compound & symmetry & theory & enthalpy of formation [eV/atom] \\
\hline
ZnCoCr4S8 & F-43m & r²SCAN & -1.01 \\
orthorhombic Li3VO4 & #31 & r2SCAN+U & -2.50 \\
B2 TaRu & #221 & GGA-PBE & -0.27 \\
hexagonal TlYSe2 & #194 & LDA & -1.33 \\
tetragonal Cr2Os3O10 & #136 & r2SCAN+U & -1.60 \\
RbSmCdTe3 & Cmcm & GGA-PBE & -1.09 \\
tetragonal ordered In0.75Ga0.25P & #121 & r²SCAN & -0.40 \\
tetragonal MgZrBi & #129 & GGA-PBE & -0.37 \\
Lu6NiIn2 & Immm & r²SCAN & -0.37 \\
orthorhombic NaPd2H5 & #65 & r²SCAN & -0.16 \\
orthorhombic Cs3Au2I & #65 & r2SCAN+rVV10 & -0.79 \\
monoclinic NaMn2N3 & #12 & r²SCAN & -0.40 \\